alpha-Bi2Se3, Re incorporated on the Bi sublattice (Re_Bi)
functional: DD-RSH-CAM
remark: this charge state isn't settled
Re–Se nearest-neighbour bond length for charge +1: 2.55 Å
Δr(Re) from the lattice site, q = +1: 0.28 Å

rupture of the silicon–carbon bond of the low-k organosilicate model compound Si(OH)3-CH3 by the F⁻ anion in an aqueous medium, no explicit water beyond the model, etchant concentration 1 mol·L⁻¹, associative mechanism
functional: DLPNO-CCSD(T)/CBS//B3LYP-D4 plus ωB97M-V/SMD solvation
remark: this method missed its lab check; with so few waters the separated reactants lie too high, so the etchant seems too reactive
Gibbs energy change ΔG for forming the prereaction complex from the separated reactants at 25 °C: -34.9 kJ mol⁻¹
Gibbs free energy change at 25 °C from the separated reactants to transition state 1 (Si-F bond-forming step): -7.5 kJ mol⁻¹
Gibbs energy of the addition intermediate at 25 °C measured from the isolated reactants: -29.8 kJ mol⁻¹
free energy of the second transition state (Si–C bond breaking and hydrogen transfer) relative to the isolated reactants at 25 °C: 75.0 kJ mol⁻¹
ΔG of the product complex vs. separated reactants (25 °C): -126.3 kJ mol⁻¹

Ni(CH2CHCH2)2 adsorbed on the mixed nickel/silicon-terminated (111) face of NiSi already covered with 5.2 iodine atoms per square nanometer, simulation cell of 1.16 nm² in the surface plane
functional: optB88-vdW//rev-vdW-DF2
remark: a rough estimate, and no saddle
energy barrier for the molecule to penetrate the adlayer, relative to the gas phase: 0.23 eV

amorphous 5:1:3 indium-gallium-zinc oxide, 24 Zn atoms, pristine, quenched model 5
functional: LAK on r²SCAN geometries
remark: such values missed their lab check; a learned potential made the glass
average absolute nuclear quadrupole coupling constant C_Q of ⁶⁷Zn across all sites: 20.5 MHz
average magnitude of C_Q(⁶⁷Zn) for the 17 Zn atoms bonded to 4 O: 21.3 MHz
average magnitude of C_Q(⁶⁷Zn) for the 7 Zn atoms bonded to 5 O: 18.6 MHz

AlN, B–H complex (B_Al–H_i), M_tot = 1 μ_B at q = 0, M_tot = 0 μ_B at q = -1, metastable state at q = -1
functional: HISS
remark: one charge is never the lowest (negative U); such values missed their lab check
vertical defect-to-conduction-band transition energy, initial charge -1: 2.63 eV
vertical emission energy for recombination of a valence band hole with the defect in charge state -1: 3.99 eV

clean (010) face of beta-Ga2O3, etch step *OH + *OH → *O + H2O(g) (H2O forming from OH and a neighbouring OH; once the site has reacted with 2 HF), periodic slab with a lateral area of 1.37 nm²
functional: HSE06-D3(BJ)//r²SCAN+rVV10
remark: not checked against measurements; the initial surface may have a lower form; the surface is metastable, as it has a lower form
ΔEr (final state: separated products): 2.80 eV

W (Im-3m), S occupying an interstitial site at a ⟨100⟩ dislocation of edge character, slip vector ⟨100⟩ on (011), line sense along ⟨011⟩, one defect per 8.9 Å of dislocation length
functional: DFT (PBEsol)
remark: the same calculation in r2SCAN missed its lab check
defect–dislocation binding energy, positive for attraction: 7.87 eV

HfZrO4 (Pc), vacancy of O next to interstitial H, on the O site with 2 Hf + 1 Zr neighbours at a mean 2.11 Å, net spin 1 μB at charge +2 and 0 μB at charge +1, in a metastable form at charge +1
functional: DD-r²SCAN
remark: one charge is never the lowest (negative U); the pair isn't bound at some charges; such values missed their lab check
ΔE_rel at q = +2, initial geometry q = +1: 0.98 eV
SHR in charge state +2, from the geometry of charge state +1: 30
effective phonon energy ħΩ in charge state +2, along the +2/+1 configuration coordinate: 26 meV
ΔE_rel at q = +1, initial geometry q = +2: 0.89 eV
SHR in charge state +1, from the geometry of charge state +2: 27
effective phonon energy ħΩ in charge state +1, along the +2/+1 configuration coordinate: 25 meV

alpha-quartz SiO2, B–Zr complex (B_Si–Zr_Si), charge 0, spin 1/2, about C1 symmetry, nucleus: Zr with 5 O at 1.91 to 2.84 Å, part of the defect, 2.06 Å from the atom with the most spin
functional: PBEsol on HSE06 geometries
remark: the isotropic part lacks core polarization
anisotropic component (A∥ − A_iso)/2 of the ⁹¹Zr hyperfine tensor: -5.22 MHz

carbon interstitial near the interface of nitrided SiO2 on polar 4H-SiC surfaces, 5.5 Å into the amorphous SiO2 from interface 1, the Si face, (0001), of 4H-SiC against nitrided SiO2, bonded to 1 O + 1 Si at charge +2, bonded to 1 O + 2 Si at charge -1
functional: TASK
remark: one site in one model; includes a wider rearrangement of the stack; the same calculation in HSE06 missed its lab check
Fermi level above the 4H-SiC VBM at which charge states +2 and 0 have equal formation energy: 0.13 eV

MoCl4(ads) → MoCl3(ads) + Cl(ads) on Mo(110) at an Al precoverage of 14.3 nm⁻², simulation cell of 1.12 nm² in the surface plane
functional: rev-vdW-DF2
remark: this method missed its lab check on clean surfaces' barriers; further bonds break past the saddle
ETS − E(gas-phase reactant): -3.17 eV
ΔETS relative to the clean surface (gas-phase reference for both): 2.41 eV

amorphous Al2O3 film with TaN(001) top and bottom electrodes and 4.8 × 10¹⁴ cm⁻² of extra oxygen, O atom (bonded to 3 Al at 1.80 to 1.82 Å; 5.2 Å from the defect's centre; 3.8 Å into the amorphous Al2O3 from the electrode's outer plane) at an O vacancy (2.0 Å into the amorphous Al2O3 from the electrode's outer plane) in a stack
functional: r²SCAN ΔSCF
remark: atoms' shifts narrowly missed their lab check; one small model of the interface; the stack has a lower, rebuilt form; includes a wider rearrangement of the stack; the shift's zero is unsure by a few tenths of an eV
shift in the oxygen 1s core-electron binding energy from its mean between 3 and 5.5 Å from the metal in defect-free amorphous Al2O3: 0.37 eV

β-Si3N4(0001) surface with 6.0 NH2 and 6.0 NH groups per nm², C atom (in C6H18N3Zr; bonded to 3 H and C; one of 2 alike) of the adsorbed product of the step N-Zr(NEtMe)3* + NH3 → N-Zr(NH2)(NEtMe)2* + HNEtMe (earlier: Zr(NEtMe)4 binds at N-H and loses NEtMe as HNEtMe), adsorbed at a surface density of 0.67 × 10¹⁴ per cm²
functional: r²SCAN ΔSCF on r²SCAN+rVV10 geometries
remark: its lab check passed, but had no case like this; the product may have lower forms
C 1s BE (vs. E_vac of the adsorbate-free surface, one-point calibration to experiment): 288.66 eV

Si-terminated hexagonal MoSi2(10-11) with one Mo atom 1.7 Å below the surface replaced by Sc
functional: rev-vdW-DF2
height of Sc relative to the top atomic plane of the clean surface: -1.26 Å
displacement Δr of Sc from its nominal lattice site: 0.42 Å
Sc–Si nearest-neighbour distance: 2.63 Å
Sc–Mo nearest-neighbour distance: 3.15 Å
Sc Bader charge: 1.33 e
maximum host-atom displacement: 0.36 Å

in-plane S diffusion along the coincidence interface between Rh(111) and Si-terminated 3C-SiC(111), near-coincidence 4:3 cell, rotated through 30°, SiC layer under 0.7% and 0.7% in-plane strain
functional: RPBE
remark: the same calculation in r2SCAN missed its lab check; an idealized interface
Q = E_f + Em along [-101] (E_f = 0 if no defect must form): 1.75 eV
Q = E_f + Em along [1-21] (E_f = 0 if no defect must form): 1.75 eV
activation energy difference relative to bulk diffusion, along the easiest direction: -0.33 eV
lowest grain-boundary diffusion activation energy relative to bulk, including the segregation energy: -0.96 eV

Sn substituting for Ni at the Σ3 (111)[1-10] symmetric tilt grain boundary in CsCl-type NiAl, one solute atom per 0.57 nm²
functional: DFT (PBEsol)
remark: not checked against measurements
energy change on moving the solute from a substitutional site in bulk NiAl to the most stable segregation site: -1.28 eV